Calculated properties

We ran DFT (r2SCAN) on the (0001) surface of PdPtCu (space group P-3m1, no. 164) and found that its specific surface energy is 1.40 J/m^2.
We ran PBEsol on the AlN supercell with 1 extra Ge, 1 missing Al and 2 missing N (net charge −1, configuration 227707) and found that its ΔE vs. initial structure is -1.69 eV.
When CuAlS2 (copper aluminum disulfide) (space group Cmmm, no. 65) is calculated with HSE06+D3, the magnetic moment per atom is 0.00 μB/atom.
We ran DFT (r2SCAN) on rock-salt americium monoxide and found that its E_f is -2.79 eV atom⁻¹.
We ran the study of a defect (r2SCAN+rVV10, against HSE06's band edges) on interstitial H in sulvanite Cu3NbTe4 (space group P-43m) and found that its mid-gap defect formation energy in the most favourable chemical-potential limit is 1.80 eV and its formation energy of H_i⁺ at the VBM is 1.21 eV.
We ran DFT (r2SCAN) on MgScW3N6 (space group P-31m, no. 162) and found that its E_f is -1.07 eV atom⁻¹.
When the (10-14) surface of LaZrN2 (space group R-3m, no. 166) is calculated with RPBE, the final-state energy EFS for CH4 dissociation (adjacent fragments, RPBE) is 0.43 eV.
When Ba2ScGaO5 (space group Cmcm, no. 63) is calculated with DFT (r2SCAN), the ρ_calc is 5.65 g/cm³ and the cohesive energy is 5.84 eV atom⁻¹.
When the Ti/GaP(110) interface with an interlayer of 2 atomic layers of Si is calculated with LDA, the electron barrier height is 1.61 eV, the log₁₀(midgap DOS) is 13.84 per eV and cm² and the interfacial separation energy is 3.02 J/m^2.
When LaAuC (space group C2/m, no. 12) is calculated with r2SCAN+rVV10, the magnetic moment per atom is 0.00 μB/atom.
We ran r2SCAN+rVV10 on the (110) surface of ZrTa4Si4 (space group P21, no. 4) and found that its specific surface energy is 2.40 J/m^2.
We ran r2SCAN+rVV10 on the (101) surface of LiCd2InTe4 (space group I-42m, no. 121) and found that its specific surface energy is 0.45 J/m^2.